Computed values

Nb$_{6}$Zn$_{7}$ [R$\bar{3}$m, No. 166] (r2SCAN structure) was studied in LAK, where its ballistic conductance per area (across the (0001) plane) equals 0.265 ×10¹⁵ S/m², its ballistic conductance per area (across the (10-10) plane) equals 0.203 ×10¹⁵ S/m², its ballistic conductance per area (across the (11-20) plane) equals 0.201 ×10¹⁵ S/m² and its ballistic conductance per area (across the (10-11) plane) equals 0.207 ×10¹⁵ S/m².
Within HSE06, tungsten aluminum boride MAB phase (remark: not checked against measurements) is found to have a ballistic conductance per area (across the (111) plane) of 0.359 ×10¹⁵ S/m² and a ballistic conductance per area (mean over all planes) of 0.309 ×10¹⁵ S/m².
SrAg [Pnma, No. 62] (r2SCAN structure, axes b < c < a) was studied in r²SCAN + SOC, where its ballistic conductance per area (across the (001) plane) equals 0.269 ×10¹⁵ S/m², its ballistic conductance per area (across the (100) plane) equals 0.327 ×10¹⁵ S/m², its ballistic conductance per area (across the (010) plane) equals 0.356 ×10¹⁵ S/m², its ballistic conductance per area (across the (110) plane) equals 0.380 ×10¹⁵ S/m², its ballistic conductance per area (across the (101) plane) equals 0.279 ×10¹⁵ S/m² and its ballistic conductance per area (across the (011) plane) equals 0.337 ×10¹⁵ S/m².
Within PBEsol, ZnIr5Mg2B2 [P4/mbm] (r2SCAN-relaxed structure) is found to have a ballistic conductance per area (across the (001) plane) of 0.853 ×10¹⁵ S/m², a ballistic conductance per area (across the (100) plane) of 0.428 ×10¹⁵ S/m², a ballistic conductance per area (across the (110) plane) of 0.400 ×10¹⁵ S/m², a ballistic conductance per area (across the (101) plane) of 0.826 ×10¹⁵ S/m² and a ballistic conductance per area (across the (111) plane) of 0.805 ×10¹⁵ S/m².
Within HSE06, BaAg$_{5}$ [P6/mmm, No. 191] (r2SCAN structure) is found to have a ballistic conductance per area (across the (0001) plane) of 0.687 ×10¹⁵ S/m², a ballistic conductance per area (across the (10-10) plane) of 0.389 ×10¹⁵ S/m², a ballistic conductance per area (across the (11-20) plane) of 0.411 ×10¹⁵ S/m² and a ballistic conductance per area (across the (10-11) plane) of 0.596 ×10¹⁵ S/m².
Within LAK, beta-LiPb (remark: not checked against measurements; the lattice has imaginary phonons at 295 K in one or more functionals) is found to have a ballistic conductance per area (across the (001) plane) of 0.785 ×10¹⁵ S/m², a ballistic conductance per area (across the (110) plane) of 0.903 ×10¹⁵ S/m², a ballistic conductance per area (across the (111) plane) of 0.990 ×10¹⁵ S/m² and a ballistic conductance per area (mean over all planes) of 0.896 ×10¹⁵ S/m².
Within LAK, Sc$_{2}$BC$_{2}$ [I4/mmm, No. 139] (r2SCAN structure) is found to have a ballistic conductance per area (across the (001) plane) of 0.588 ×10¹⁵ S/m², a ballistic conductance per area (across the (100) plane) of 0.366 ×10¹⁵ S/m², a ballistic conductance per area (across the (110) plane) of 0.389 ×10¹⁵ S/m², a ballistic conductance per area (across the (101) plane) of 0.410 ×10¹⁵ S/m² and a ballistic conductance per area (across the (111) plane) of 0.417 ×10¹⁵ S/m².
Au$_{2}$Be [I4/mmm, No. 139] was studied in PBEsol (remark: not checked against measurements), where its ballistic conductance per area (across the (001) plane) equals 0.852 ×10¹⁵ S/m², its ballistic conductance per area (across the (100) plane) equals 0.872 ×10¹⁵ S/m², its ballistic conductance per area (across the (110) plane) equals 0.857 ×10¹⁵ S/m², its ballistic conductance per area (across the (101) plane) equals 0.861 ×10¹⁵ S/m², its ballistic conductance per area (across the (111) plane) equals 0.868 ×10¹⁵ S/m² and its ballistic conductance per area (mean over all planes) equals 0.868 ×10¹⁵ S/m².
Li$_{2}$IrIn [F$\bar{4}$3m, No. 216] was studied in LAK (remark: not checked against measurements), where its ballistic conductance per area (across the (001) plane) equals 0.663 ×10¹⁵ S/m², its ballistic conductance per area (across the (110) plane) equals 0.641 ×10¹⁵ S/m², its ballistic conductance per area (across the (111) plane) equals 0.636 ×10¹⁵ S/m² and its ballistic conductance per area (mean over all planes) equals 0.650 ×10¹⁵ S/m².
Within LAK, YCu$_{2}$Si$_{2}$ [I4/mmm, No. 139] (r2SCAN structure) is found to have a ballistic conductance per area (across the (001) plane) of 0.462 ×10¹⁵ S/m², a ballistic conductance per area (across the (100) plane) of 0.451 ×10¹⁵ S/m², a ballistic conductance per area (across the (110) plane) of 0.424 ×10¹⁵ S/m², a ballistic conductance per area (across the (101) plane) of 0.456 ×10¹⁵ S/m² and a ballistic conductance per area (across the (111) plane) of 0.431 ×10¹⁵ S/m².
Hf2Au [I4/mmm] (r2SCAN structure) was studied in HSE06, where its ballistic conductance per area (across the (001) plane) equals 0.258 ×10¹⁵ S/m², its ballistic conductance per area (across the (100) plane) equals 0.355 ×10¹⁵ S/m², its ballistic conductance per area (across the (110) plane) equals 0.388 ×10¹⁵ S/m², its ballistic conductance per area (across the (101) plane) equals 0.349 ×10¹⁵ S/m² and its ballistic conductance per area (across the (111) plane) equals 0.383 ×10¹⁵ S/m².
Within HSE06, Pd$_{3}$B [Pnma, No. 62] (r2SCAN structure, axes c < a < b) is found to have a ballistic conductance per area (across the (111) plane) of 0.572 ×10¹⁵ S/m².
CsCl-type ZrRu (r2SCAN structure) was studied in HSE06, where its ballistic conductance per area (across the (001) plane) equals 0.388 ×10¹⁵ S/m², its ballistic conductance per area (across the (110) plane) equals 0.383 ×10¹⁵ S/m² and its ballistic conductance per area (across the (111) plane) equals 0.383 ×10¹⁵ S/m².
Within HSE06, YNiAl [P-62m] (r2SCAN structure) is found to have a ballistic conductance per area (across the (0001) plane) of 0.751 ×10¹⁵ S/m², a ballistic conductance per area (across the (10-10) plane) of 0.455 ×10¹⁵ S/m², a ballistic conductance per area (across the (11-20) plane) of 0.460 ×10¹⁵ S/m² and a ballistic conductance per area (across the (10-11) plane) of 0.733 ×10¹⁵ S/m².
Within r2SCAN, Cs5Hg19 [I4/m] (r2SCAN structure) is found to have a ballistic conductance per area (across the (001) plane) of 0.115 ×10¹⁵ S/m², a ballistic conductance per area (across the (100) plane) of 0.183 ×10¹⁵ S/m², a ballistic conductance per area (across the (110) plane) of 0.181 ×10¹⁵ S/m², a ballistic conductance per area (across the (101) plane) of 0.158 ×10¹⁵ S/m² and a ballistic conductance per area (across the (111) plane) of 0.166 ×10¹⁵ S/m².
Within r2SCAN, pyrite-type silicon diphosphide [Pa$\bar{3}$, No. 205] (r2SCAN structure) is found to have a ballistic conductance per area (across the (001) plane) of 0.178 ×10¹⁵ S/m², a ballistic conductance per area (across the (110) plane) of 0.188 ×10¹⁵ S/m² and a ballistic conductance per area (across the (111) plane) of 0.190 ×10¹⁵ S/m².
Within r2SCAN, BaAu$_{2}$In$_{2}$ [Pnma, No. 62] (r2SCAN structure, axes b < a < c) is found to have a ballistic conductance per area (across the (001) plane) of 0.291 ×10¹⁵ S/m², a ballistic conductance per area (across the (100) plane) of 0.327 ×10¹⁵ S/m², a ballistic conductance per area (across the (010) plane) of 0.471 ×10¹⁵ S/m², a ballistic conductance per area (across the (110) plane) of 0.454 ×10¹⁵ S/m², a ballistic conductance per area (across the (101) plane) of 0.326 ×10¹⁵ S/m² and a ballistic conductance per area (across the (011) plane) of 0.455 ×10¹⁵ S/m².
Within PBEsol, Mg$_{3}$FeAl$_{9}$Si$_{5}$ [P$\bar{6}$2m, No. 189] (r2SCAN structure) is found to have a ballistic conductance per area (across the (0001) plane) of 0.278 ×10¹⁵ S/m², a ballistic conductance per area (across the (10-10) plane) of 0.269 ×10¹⁵ S/m², a ballistic conductance per area (across the (11-20) plane) of 0.272 ×10¹⁵ S/m² and a ballistic conductance per area (across the (10-11) plane) of 0.275 ×10¹⁵ S/m².
Hf$_{3}$Sb [I$\bar{4}$, No. 82] (r2SCAN structure) was studied in r2SCAN, where its ballistic conductance per area (across the (001) plane) equals 0.210 ×10¹⁵ S/m², its ballistic conductance per area (across the (100) plane) equals 0.131 ×10¹⁵ S/m², its ballistic conductance per area (across the (110) plane) equals 0.135 ×10¹⁵ S/m², its ballistic conductance per area (across the (101) plane) equals 0.200 ×10¹⁵ S/m² and its ballistic conductance per area (across the (111) plane) equals 0.194 ×10¹⁵ S/m².
Ba$_{3}$Rh$_{4}$Ge$_{16}$ [I4/mmm, No. 139] (r2SCAN structure) was studied in HSE06, where its ballistic conductance per area (across the (001) plane) equals 0.264 ×10¹⁵ S/m², its ballistic conductance per area (across the (100) plane) equals 0.384 ×10¹⁵ S/m², its ballistic conductance per area (across the (110) plane) equals 0.383 ×10¹⁵ S/m², its ballistic conductance per area (across the (101) plane) equals 0.379 ×10¹⁵ S/m² and its ballistic conductance per area (across the (111) plane) equals 0.380 ×10¹⁵ S/m².
Within PBEsol, Cu2ZrIn [Fm-3m] (r2SCAN structure) is found to have a ballistic conductance per area (across the (001) plane) of 0.539 ×10¹⁵ S/m², a ballistic conductance per area (across the (110) plane) of 0.571 ×10¹⁵ S/m² and a ballistic conductance per area (across the (111) plane) of 0.606 ×10¹⁵ S/m².
Within r2SCAN, LuGe2 [Cmcm] (r2SCAN structure, axes c < a < b) is found to have a ballistic conductance per area (across the (111) plane) of 0.634 ×10¹⁵ S/m².
Within HSE06, H-phase Ti$_{2}$AlN (remark: not checked against measurements) is found to have a ballistic conductance per area (across the (0001) plane) of 0.472 ×10¹⁵ S/m², a ballistic conductance per area (across the (10-10) plane) of 0.508 ×10¹⁵ S/m², a ballistic conductance per area (across the (11-20) plane) of 0.509 ×10¹⁵ S/m², a ballistic conductance per area (across the (10-11) plane) of 0.521 ×10¹⁵ S/m² and a ballistic conductance per area (mean over all planes) of 0.529 ×10¹⁵ S/m².
Within HSE06, Pd$_{5}$GaAs [P4/mmm, No. 123] (r2SCAN structure) is found to have a ballistic conductance per area (across the (001) plane) of 0.212 ×10¹⁵ S/m², a ballistic conductance per area (across the (100) plane) of 0.182 ×10¹⁵ S/m², a ballistic conductance per area (across the (110) plane) of 0.190 ×10¹⁵ S/m², a ballistic conductance per area (across the (101) plane) of 0.190 ×10¹⁵ S/m² and a ballistic conductance per area (across the (111) plane) of 0.187 ×10¹⁵ S/m².